Crystal & System & Theory & Remark & ⁶⁷Zn quadrupole coupling constant (C_Q) [MHz] & Electric-field-gradient (EFG) asymmetry η \\
\hline
InGaZnO4 (amorphous, low density, 4.75 g/cm³) & Zn atom (bonded to 4 O at 1.90 to 1.98 Å), quenched structure 4, no defects & r2SCAN & such values missed their lab check; a learned potential made the glass & -5.7 & 0.81 \\